First-principles data

crystal  symmetry  method  result
rhombohedral Zn₃Cr₃O₈  #166  Boltzmann equation in r2SCAN+U  share of the lattice thermal conductivity that is tunnelling between modes at 300 K by the Boltzmann equation in r2SCAN+U 3.00 %; mean width of the phonons, as a share of their frequency, at 300 K by the Boltzmann equation in r2SCAN+U 1.50 %
monoclinic NiP₄O₁₁  #14  Boltzmann equation in r2SCAN+U  share of the lattice thermal conductivity that is tunnelling between modes at 300 K by the Boltzmann equation in r2SCAN+U 23.52 %; mean width of the phonons, as a share of their frequency, at 300 K by the Boltzmann equation in r2SCAN+U 2.50 %
calcite-type VBO₃  -  Boltzmann equation in r2SCAN+U  share of the lattice thermal conductivity that is tunnelling between modes at 300 K by the Boltzmann equation in r2SCAN+U 0.90 %; mean width of the phonons, as a share of their frequency, at 300 K by the Boltzmann equation in r2SCAN+U 0.57 %
pseudobrookite CoTi₂O₅  -  Boltzmann equation in r2SCAN+U  share of the lattice thermal conductivity that is tunnelling between modes at 300 K by the Boltzmann equation in r2SCAN+U 7.47 %; mean width of the phonons, as a share of their frequency, at 300 K by the Boltzmann equation in r2SCAN+U 2.97 %
spinel ZnCr₂O₄  -  Boltzmann equation in r2SCAN+U  share of the lattice thermal conductivity that is tunnelling between modes at 300 K by the Boltzmann equation in r2SCAN+U 1.00 %; mean width of the phonons, as a share of their frequency, at 300 K by the Boltzmann equation in r2SCAN+U 0.50 %
O'3-NaNiO2  C2/m  Boltzmann equation in r2SCAN+U  share of the lattice thermal conductivity that is tunnelling between modes at 300 K by the Boltzmann equation in r2SCAN+U 1.23 %; mean width of the phonons, as a share of their frequency, at 300 K by the Boltzmann equation in r2SCAN+U 1.59 %
Gd2TiO5  Pnma  Boltzmann equation in r2SCAN+U  share of the lattice thermal conductivity that is tunnelling between modes at 300 K by the Boltzmann equation in r2SCAN+U 7.79 %; mean width of the phonons, as a share of their frequency, at 300 K by the Boltzmann equation in r2SCAN+U 2.15 %
orthorhombic La₃VO₆  #36  Boltzmann equation in r2SCAN+U  share of the lattice thermal conductivity that is tunnelling between modes at 300 K by the Boltzmann equation in r2SCAN+U 15.45 %; mean width of the phonons, as a share of their frequency, at 300 K by the Boltzmann equation in r2SCAN+U 2.91 %
monoclinic TiV₂O₆  #8  Boltzmann equation in r2SCAN+U  share of the lattice thermal conductivity that is tunnelling between modes at 300 K by the Boltzmann equation in r2SCAN+U 5.00 %; mean width of the phonons, as a share of their frequency, in r2SCAN+U at 300 K 2.4 %
orthorhombic CuNiMnO₄  #74  Boltzmann equation in r2SCAN+U  share of the lattice thermal conductivity that is tunnelling between modes at 300 K by the Boltzmann equation in r2SCAN+U 7.99 %; mean width of the phonons, as a share of their frequency, at 300 K by the Boltzmann equation in r2SCAN+U 3.15 %
monoclinic Mg₂MnNb₂O₈  #15  Boltzmann equation in r2SCAN+U  share of the lattice thermal conductivity that is tunnelling between modes at 300 K by the Boltzmann equation in r2SCAN+U 12.69 %; mean width of the phonons, as a share of their frequency, in r2SCAN+U at 300 K 1.8 %
trigonal Ni₄Nb₂O₉  #165  Boltzmann equation in r2SCAN+U  share of the lattice thermal conductivity that is tunnelling between modes at 300 K by the Boltzmann equation in r2SCAN+U 7.71 %; mean width of the phonons, as a share of their frequency, at 300 K by the Boltzmann equation in r2SCAN+U 2.34 %
triclinic Na₂Cu₅Si₄O₁₄  #2  Boltzmann equation in r2SCAN+U  share of the lattice thermal conductivity that is tunnelling between modes at 300 K by the Boltzmann equation in r2SCAN+U 9.67 %; mean width of the phonons, as a share of their frequency, in r2SCAN+U at 300 K 2.0 %
triclinic ZnNi₃B₄O₁₀  #1  Boltzmann equation in r2SCAN+U  share of the lattice thermal conductivity that is tunnelling between modes at 300 K by the Boltzmann equation in r2SCAN+U 8.00 %; mean width of the phonons, as a share of their frequency, at 300 K by the Boltzmann equation in r2SCAN+U 2.10 %
triclinic GeV₂O₆  #2  Boltzmann equation in r2SCAN+U  share of the lattice thermal conductivity that is tunnelling between modes at 300 K by the Boltzmann equation in r2SCAN+U 3.00 %; mean width of the phonons, as a share of their frequency, in r2SCAN+U at 300 K 1.9 %
La2MnTiO6  P21/c  Boltzmann equation in r2SCAN+U  share of the lattice thermal conductivity that is tunnelling between modes at 300 K by the Boltzmann equation in r2SCAN+U 14.00 %; mean width of the phonons, as a share of their frequency, in r2SCAN+U at 300 K 3.6 %
triclinic LaNiO₂(O₂)  #2  Boltzmann equation in r2SCAN+U  share of the lattice thermal conductivity that is tunnelling between modes at 300 K by the Boltzmann equation in r2SCAN+U 2.74 %; mean width of the phonons, as a share of their frequency, in r2SCAN+U at 300 K 2.5 %
A-site-ordered perovskite YCu3Mn4O12  Im-3  Boltzmann equation in r2SCAN+U  share of the lattice thermal conductivity that is tunnelling between modes at 300 K by the Boltzmann equation in r2SCAN+U 6.00 %; mean width of the phonons, as a share of their frequency, at 300 K by the Boltzmann equation in r2SCAN+U 1.40 %
rhombohedral TiGeO₃  #148  Boltzmann equation in r2SCAN+U+rVV10  share of the lattice thermal conductivity that is tunnelling between modes at 300 K by the Boltzmann equation in r2SCAN+U 3.32 %; mean width of the phonons, as a share of their frequency, at 300 K by the Boltzmann equation in r2SCAN+U 3.27 %; mean lattice thermal conductivity in r2SCAN+U with dispersion forces at 300 K 11.95 W/(m K)
monoclinic Ca₂CoTaO₆  #11  Boltzmann equation in r2SCAN+U  share of the lattice thermal conductivity that is tunnelling between modes at 300 K by the Boltzmann equation in r2SCAN+U 16.32 %; mean width of the phonons, as a share of their frequency, in r2SCAN+U at 300 K 3.3 %
monoclinic CuTi₂O₂(PO₄)₂  #14  Boltzmann equation in r2SCAN+U  share of the lattice thermal conductivity that is tunnelling between modes at 300 K by the Boltzmann equation in r2SCAN+U 19.26 %; mean width of the phonons, as a share of their frequency, at 300 K by the Boltzmann equation in r2SCAN+U 2.35 %
SrCu(TeO3)2  C2/c  Boltzmann equation in r2SCAN+U  share of the lattice thermal conductivity that is tunnelling between modes at 300 K by the Boltzmann equation in r2SCAN+U 11.97 %; mean width of the phonons, as a share of their frequency, in r2SCAN+U at 300 K 2.6 %
FeVMoO7  P-1  Boltzmann equation in r2SCAN+U  share of the lattice thermal conductivity that is tunnelling between modes at 300 K by the Boltzmann equation in r2SCAN+U 36.47 %; mean width of the phonons, as a share of their frequency, at 300 K by the Boltzmann equation in r2SCAN+U 5.79 %
SrZnMn(PO4)2  P-1  Boltzmann equation in r2SCAN+U  share of the lattice thermal conductivity that is tunnelling between modes at 300 K by the Boltzmann equation in r2SCAN+U 17.12 %; mean width of the phonons, as a share of their frequency, at 300 K by the Boltzmann equation in r2SCAN+U 2.99 %